## CsAlTeSe [Immm]
HSE06 results
calculated band-gap energy: 2.78 eV

## NaMn2CuAs2 [I41md]
HSE06 results
site magnetic moment (max.): 4.26 Bohr magnetons
μ0M: 0.00 T

## TaSCl3 [P2/c]
r2SCAN+rVV10 results
volumetric mass density: 4.39 g/cm^3
decomposition energy (negative if stable): 79 meV/atom
atomisation energy per atom: 4.48 eV atom⁻¹

## FeF3 [Imma]
r2SCAN+U results
altermagnetic (AM) stabilisation energy ΔE = min(E_non-AM) − min(EAM): 40.9 meV per magnetic atom

## CaRu3Ge2 [P6/mmm], spin-paired calculation
r2SCAN results
ΔHf: -0.25 eV atom⁻¹

## (NS2Cl2)(BCl4) [Cm]
r2SCAN+D4 results
ΔHf: -0.52 eV atom⁻¹

## K2MnVCl6 [Pmc21]
r2SCAN+U+rVV10 results
volumetric mass density: 2.65 g/cm^3
decomposition energy (negative if stable): 17 meV/atom

## OsBe2 [P-62m], no spin
PBE results
ΔHf: 0.10 eV atom⁻¹

## Sn2OICl [Cmme]
r2SCAN+rVV10 results
ΔHf: -1.04 eV atom⁻¹

## FeF4 [P-421m]
r2SCAN+U results
ΔHf: -2.07 eV atom⁻¹

## As2P2Te [P212121]
r2SCAN results
ε∞ (r2SCAN): 8.17

## 2-MnP4 [P-1]
r2SCAN+rVV10 results
decomposition energy (negative if stable): 9 meV/atom

## Rb2InAsCl6 [Fm-3m]
r2SCAN+rVV10 results
ΔHf: -1.47 eV atom⁻¹

## Sc3Zr3FeSb2 [P-62m]
PBEsol results
atomic volume: 20.9 Å^3/atom

## Mg(ClO4)2 [P21/c]
r2SCAN+rVV10 results
magnetic moment per atom: 0.00 μ_B/atom

## BaMgAsH [P31m]
PBE results
magnetic moment per atom: 0.00 μ_B/atom